Computed values

ordered Zr0.5Hf0.5N (space group P-6m2)
functional: MACE-MPA-0 (machine-learned potential)
bulk modulus: 249 GPa

α-magnesium sulphate, (001) biaxial strain, ε = -0.5%
functional: DFT-PBEsol
remark: doubtful
hole mass (harmonic mean over directions): 2.070 m_e

ScPb2NbO6 (scandium lead niobium oxide) (space group Pmm2), -1.6% strain applied along the [010] axis
functional: TPSS
remark: doubtful
mean electron mass: 0.90 electron masses

AlInPAs (space group Pmm2)
functional: WC
theoretical smallest direct gap: 1.014 eV

intermetallic AuCu3Sn4 (space group P2/m)
functional: DFT-PBE
volume: 20.5 Å³ per atom

Li2TiWO6 (lithium titanium tungsten oxide) (space group P4/m)
functional: DFT (r2SCAN)
remark: doubtful: it includes the strain energy of another functional's geometry
energy of formation: -2.56 eV per atom

ordered GaP0.4As0.6 (space group I-4m2), -1% strain applied along the [100] axis
functional: vdW-DF-C09
mean electron mass: 0.04 electron masses

Sn3SiGe4 (space group P3m1)
functional: r2SCAN+SOC
remark: doubtful: it includes the strain energy of another functional's geometry
energy of formation: 0.14 eV per atom

cubic barium plumbate (space group Pm-3m)
functional: PET-OMat-S (machine-learned potential)
shear modulus (Hill average): 62.13 GPa
Young's modulus (Hill average): 154.6 GPa
elastic constant C11: 201.4 GPa
elastic constant C12: 50.26 GPa
elastic constant C44: 54.50 GPa
Poisson's ratio (Hill average): 0.244

Cs2FCl (space group R-3m), -1.2% biaxial strain in the (0001) plane
functional: DFT (r2SCAN)
lattice constant a: 4.484 Å
lattice constant c: 23.21 Å
density: 3.948 g/cm³
mean distance to the nearest neighbour: 3.150 Å
shortest distance from Cl to its first shell of neighbours: 3.423 Å
longest distance from Cl to its first shell of neighbours: 3.423 Å

CdZn3O4 (space group Cm)
functional: SevenNet-l3i5 (machine-learned potential)
volume: 13.5 Å³ per atom

Au2P3 (gold phosphide) (space group C2/m)
functional: hybrid DFT (HSE06)
remark: doubtful: the gap is so narrow that the bands may be crossed or inverted
theoretical smallest direct gap: 0.554 eV